compound; space group; case; method; remark; result
monoclinic TaNb3Ni2Si4; Cm; -; DFT-r2SCAN; -; formation energy -0.8 eV per atom
orthorhombic Ti5Co6Cu; Immm; uniaxial [001] strain of +1.5%; EAM (force field); doubtful: it relaxed to a cell whose proportions differ from the given one's by over 8%; "energy relative to the unstrained cell 0.506 meV/atom; uniaxial stress, positive in tension 0.766 GPa"